{"compound": "monoclinic NbO2 (niobium dioxide)", "space_group": "C2/m", "method": "MACE-MPA-0 (machine-learned potential)", "bulk modulus B [GPa]": 163, "experimental value": "NbO2 (I41/a): bulk modulus 235 GPa"}
{"compound": "Sr4AuZn3", "space_group": "Pmm2", "system": "-2% biaxial strain in the (001) plane", "method": "AM05", "DOS near E_F (about ±0.2 eV) [states/eV per atom]": 0.754}
{"compound": "hexagonal CaAg2Ga3", "space_group": "P6/mmm", "method": "PET-OMAD-S (machine-learned potential)", "bulk modulus B [GPa]": 68}
{"compound": "tetragonal HfOs4Zn2Ge", "space_group": "P4/mmm", "method": "MACE-MPA-0 (machine-learned potential)", "bulk modulus B [GPa]": 246}
{"compound": "orthorhombic In3AuAl2Sb6", "space_group": "Pmm2", "system": "on the lattice of In3GaAl2Sb6", "method": "r2SCAN", "DOS near E_F (about ±0.4 eV) [states/eV per atom]": 0.354}
{"compound": "MgCo6GaC2", "space_group": "Fm-3m", "system": "-1.5% uniaxial strain along [111]", "method": "BEEF-vdW", "DOS near E_F (about ±0.2 eV) [states/eV per atom]": 0.645, "spin polarization around the Fermi energy [%]": -41.62, "maximum spin magnetic moment on a single atom [μB]": 0.217}
{"compound": "trigonal Zn2Pb3SnS6", "space_group": "P3m1", "method": "PBEsol", "formation energy [eV atom⁻¹]": -0.47}
{"compound": "NaSr3Pd", "space_group": "I4mm", "method": "HSE06", "DOS near E_F (about ±0.2 eV) [states/eV per atom]": 0.706, "Hill-averaged shear modulus G_H [GPa]": 7.58, "E_Hill [GPa]": 19.23, "C11 [GPa]": 32.73, "C12 [GPa]": 10.15, "C13 [GPa]": 7.42}
{"compound": "tetragonal Mo4Ag", "space_group": "I4/m", "method": "PET-OMat-S (machine-learned potential)", "Hill-averaged shear modulus G_H [GPa]": 65.09, "E_Hill [GPa]": 176.2, "C11 [GPa]": 275.8, "C12 [GPa]": 141.4, "C13 [GPa]": 162.8, "C33 [GPa]": 326.6}
{"compound": "Mo2Al2C", "space_group": "P63/mmc", "method": "PET-OMAD-S (machine-learned potential)", "formation energy [eV atom⁻¹]": -0.17}
{"compound": "tetragonal Fe4Rh5Zn", "space_group": "P4/mmm", "method": "TASK", "magnetic moment per atom [μB per atom]": 1.83}
{"compound": "AgAs2BiSe6", "system": "2D slab", "method": "LDA", "remark": "doubtful", "EA [eV]": 5.24}
{"compound": "orthorhombic NbWNi2Rh2", "space_group": "Imm2", "method": "r2SCAN", "formation energy [eV atom⁻¹]": -0.06}
{"compound": "rhombohedral SmOBr (samarium oxybromide)", "space_group": "R-3m", "method": "PBEsol", "DOS near E_F (about ±0.2 eV) [states/eV per atom]": 2.438, "spin polarization around the Fermi energy [%]": 100, "maximum spin magnetic moment on a single atom [μB]": 5.037}
{"compound": "hexagonal RbAlAsH", "space_group": "P6_3mc", "method": "HSE06+BSE", "refractive index at 589 nm including excitonic effects": 2.883}
{"compound": "cubic TaIr", "space_group": "Pm-3m", "method": "LDA", "remark": "without LO-TO splitting", "highest phonon wavenumber at q = 0 (without LO–TO splitting) [cm-1]": 70}